According to DFT (r2SCAN), HgCdOSe [Pca2₁] has a mean Bader charge (Hg) of 0.56 e, a mean Bader charge (Cd) of 1.14 e, a mean Bader charge (O) of -1.14 e and a mean Bader charge (Se) of -0.56 e.
According to DFT (r2SCAN), KEu₂F₈ [C2/m] has an electrons per atom (filled shells, K 3p) of 6.0, a band centre from the Fermi level (filled shells, K 3p) of -9.41 eV, an electrons per atom (filled shells, Eu 5d) of 1.0, a band centre from the Fermi level (filled shells, Eu 5d) of -2.67 eV, an electrons per atom (filled shells, Eu 4f) of 5.9 and a band centre from the Fermi level (filled shells, Eu 4f) of -1.26 eV.
At the r²SCAN+U level, Sr2Co2O5 [P1] shows a mean Bader basin volume (Sr) of 15.7 Å³, a mean Bader basin volume (Co) of 9.4 Å³ and a mean Bader basin volume (O) of 13.6 Å³.
According to r²SCAN+rVV10, CsTaSiS5 [P-1] has an energy above hull of 0.0 meV/atom, a cohesive energy of 4.83 eV/atom, a density of 4.10 g/cm³ and a formation energy with spin-orbit coupling of -1.167 eV/atom.
At the DFT (r2SCAN) level, SrBe3O4 [P-62c] shows a hole mass (in the ab plane) of 3.2 m_e and a hole mass (along c) of 1.1 m_e.
At the DFT (r2SCAN) level, WNiB₂ [Pnma] shows a states at the Fermi level of 0.22 per eV per atom.
At the DFT (r2SCAN) level, Hf₃TiIn [Cmcm] shows a states at the Fermi level per eV per atom of its element (Hf 5d) of 0.87, a states at the Fermi level per eV per atom of its element (Ti 3d) of 0.89, a states at the Fermi level per eV per atom of its element (In 5s) of 0.026 and a states at the Fermi level per eV per atom of its element (In 5p) of 0.27.
According to DFT (r2SCAN), SrZnIn [Pnma] has an interband ε2 (3 eV) of 12 and an interband ε2 (5 eV) of 4.0.
At the r²SCAN+SOC level, HfNi9Zn2 [P4/mmm] shows an orbital moments (spins along c, Hf) of -0.003 μB and an orbital moments (spins along a, Hf) of -0.004 μB.
At the r²SCAN+rVV10 level, AsTeSe₃ [P2₁/m] shows a resistivity times mean free path along worst axis of 567 ×10⁻¹⁶ Ω m².
According to DFT (r2SCAN), ErMnSi [Pnma] has a net moment without 4f moments of 0.00 μB per formula unit.
At the r²SCAN+U level, Li₄FeGeO₆ [C2] shows a largest spin moment within a sphere of 3.35 μB.